Computed values

an N vacancy near the interface of Si3N4 on GaN(1-100), 5.2 Å into the amorphous Si3N4 from interface 2, at a site bonded to 3 Si by hybrid DFT (HSE06) (remark: one site in one model; one charge is only metastable; this method missed its lab check) → transition level above valence band of GaN (+1/0) 3.91 eV, transition level below conduction band of GaN (+1/0) -0.70 eV, transition level above valence band of amorphous Si3N4 (+1/0) 2.99 eV, transition level below conduction band of amorphous Si3N4 (+1/0) 1.45 eV, transition level above valence band of GaN (+1/-1) 3.88 eV, transition level below conduction band of GaN (+1/-1) -0.67 eV
gallium on the aluminum site near the Al$_2$O$_3$/GaN(0001) interface, 4.9 Å into the amorphous Al2O3 from interface 2, the N face, (000-1), of GaN against Al2O3, at a site bonded to 5 O by DFT (r2SCAN) (remark: one site in one model; one charge is only metastable; the glass itself may hold the carrier; includes a wider rearrangement of the stack; not converged with the cell's size; the same calculation in HSE06 missed its lab check) → transition level above valence band of GaN (-1/-2) 2.76 eV
Ga-site vacancy close to the interface of SiO$_2$ on the polar GaN faces, 5.9 Å into the GaN from interface 1, the Ga face, (0001), of GaN against SiO2, at a site bonded to 4 N by TASK (remark: one site in one model; one charge is only metastable; the defect moves or rebonds away from this site; a broken-symmetry spin state; the same calculation in HSE06 missed its lab check) → transition level above valence band of GaN (+2/+1) -0.39 eV
oxygen vacancy near the interface of (0001)-oriented GaN with HfO$_2$, 3.3 Å into the amorphous HfO2 from interface 1, the Ga face, (0001), of GaN against HfO2, at a site bonded to 4 Hf by DFT (r2SCAN) (remark: one site in one model; a metastable level in HSE06; not converged with the cell's size; the same calculation in HSE06 missed its lab check) → transition level above valence band of GaN (+1/0) 2.33 eV
nitrogen on the oxygen site near the Al$_2$SiO$_5$/GaN(0001) interface, 0.8 Å into the amorphous Al2SiO5 from interface 1, the Ga face, (0001), of GaN against Al2SiO5, at a site bonded to 2 Al + 1 Ga by TASK (remark: one site in one model; a metastable level in HSE06; not converged with the cell's size; the same calculation in HSE06 missed its lab check) → transition level above valence band of GaN (+2/+1) 1.09 eV